HSE06+D3 gives C3H12GaN [R3m] (at 6 GPa) a computed Eg (direct) of 6.903 eV.
r²SCAN+D3(BJ) gives monoclinic titanium tin sulfide (Ti4SnS10) [C2/m] ((001)-plane biaxial strain: +2.4%) a computed Eg (direct) of 0.555 eV.
DD-r²SCANH predicts that BaZn7O8 [P3m1] has a computed Eg (direct) of 3.016 eV.
PBEsol gives orthorhombic barium strontium oxide (BaSr3O8) [Fmmm] (ε = -3% along [001], all other strain components zero) a computed Eg (direct) of 2.070 eV.
rev-vdW-DF2 gives InSb3S2Te4 [Pm] (remark: doubtful: the gap is so narrow that the bands may be crossed or inverted) a computed Eg (direct) of 0.652 eV.
HSE06 gives orthorhombic OsC4O4 [Ibam] a computed Eg (direct) of 3.266 eV.
DSH gives cubic beryllium mercury sulfide (BeHg3S4) [P-43m] (pressure: 2 GPa) a computed Eg (direct) of 1.671 eV and a median of the optical transition energies of 5.844 eV.
rVV10 gives monoclinic C8H4N2S2 [P2_1/c] a computed Eg (direct) of 2.796 eV.
HSE06 gives cubic rubidium tantalum niobium oxide (Rb4Ta3NbO12) [Im-3m] (keeping the K4Ta3NbO12 lattice) a computed Eg (direct) of 3.335 eV.
GW (G0W0@r²SCAN) gives tetragonal AgCdHgBSe4 [I-4] (ε = +3% along [100], all other strain components zero) a computed Eg (direct) of 0.642 eV.
PBEsol gives rhombohedral LiAl2IO6 [R3] a computed Eg (direct) of 2.782 eV.
PBEsol gives trigonal lead cadmium sulfide (PbCd2S3) [P3m1] a computed Eg (direct) of 1.602 eV.
HSE06 predicts that monoclinic Ag2CdSiS2Se2 [C2] ((001)-plane biaxial strain: +0.8%) has a computed Eg (direct) of 1.905 eV and a median of the optical transition energies of 6.510 eV.
GW (G0W0@r²SCAN) gives rhombohedral COS [R3m] (pressure: 1.5 GPa) a computed Eg (direct) of 8.456 eV.
HSE06@PBE predicts that cubic NaTaO3 [Pm-3m] has a computed Eg (direct) of 4.858 eV. When NaTaO3 (orthorhombic, Pnma) is measured, the band gap is 4.1 eV (direct).
HSE06 gives trigonal cadmium mercury selenide (Cd2HgSe3) [P3m1] (keeping the Cd2HgS3 lattice) a computed Eg (direct) of 0.713 eV.